Simulation summary

When CdSe (α, P63mc) at ambient pressure is measured, the band gap is 1.74 eV (298 K). Within PBE, wurtzite CdSe (P63mc) (under an applied pressure of 1.5 GPa) is found to have a theoretical Eg^dir of 0.709 eV.